## LaAlO3 in non-crystalline form, reaction La-O + HF → La-F + H-O of one molecule with one La-O bond, attack at La in 7-fold O coordination, breaking a typical 2.59 Å bond to O, which has 1 Al and 3 La nearest neighbors and bond angles of 92°, 99° and 102° with that bond
r2SCAN+rVV10 results
remark: this method missed its lab check on reaction energies; a learned potential made the glass; other bonds change too; the search is unsure in glasses with a metal; the molecule falls apart with no barrier
Gibbs free energy of reaction at 25 °C with each gas at 1 bar: -0.15 eV
Gibbs free energy of reaction at 400 °C with each gas at 1 bar: 0.44 eV
Gibbs free energy of reaction at 900 °C with each gas at 1 bar: 1.19 eV

## hydrogenated amorphous silicon carbonitride (a-SiCN:H, 21 at.% H, Si46N32C26H28 cell), reaction Si-H + HF → Si-F + H2 of one molecule with one Si-H bond, at one Si–H bond of length 1.48 Å chosen for an energetically low product, with nearest neighbours 1 H and 3 N for the attacked atom and 1 Si for the leaving atom
r2SCAN+rVV10 results
remark: this method missed its lab check on reaction energies; the glass is a bond-switching model; this glass's gap and easiest reactions may be those of defects
ΔG of reaction with the byproduct outgassed at 25 °C, 1 bar per gas: -1.62 eV
ΔG of reaction with the byproduct outgassed at 400 °C, 1 bar per gas: -1.54 eV
ΔG of reaction with the byproduct outgassed at 900 °C, 1 bar per gas: -1.46 eV